Task: estimate the r2SCAN (VASP) result for Be substituting for Au at the (111) coherent twin boundary in gold (No. 225) (remark: not checked against measurements; a lower structure may be missing).
Answer: segregation energy at the site closest to the fault plane (negative = bound) 0.009 eV and segregation energy at the lowest-energy site near the fault (negative = bound) 0.000 eV

Q: What does PBEsol on r2SCAN geometries give for Cd_Ti at the unstable stacking fault along the 1/3[1̄21̄0] slip path on (101̄0) in titanium (No. 194) (remark: not checked against measurements)?
A: The segregation energy at the site closest to the fault plane (negative = bound) is -0.058 eV and the segregation energy at the lowest-energy site near the fault (negative = bound) is -0.140 eV.

Task: estimate the HSE06 on r2SCAN geometries (VASP) result for Sc solute atom at an Cd lattice site near the I2 SF on (0001) of cadmium selenide (No. 186) (q = +1) (remark: not checked against measurements; uncertain by about 0.01 eV from the potential step across the fault).
Answer: dopant segregation energy at the site closest to the fault plane, taken from the side of the polar fault with the lower dopant energy, negative values meaning segregation is favored 0.054 eV and minimum segregation energy over sites near the planar fault, for the side of the polar fault on which the defect has the lower energy, negative if bound to the fault 0.016 eV

Q: What does r2SCAN give for Si substituting for W at the (110) stacking fault in tungsten disilicide (No. 139) (one half-crystal displaced by 1/4[11̄1] relative to the other) (remark: not checked against measurements; a lower structure may be missing)?
A: The segregation energy at the site closest to the fault plane (negative = bound) is -0.653 eV.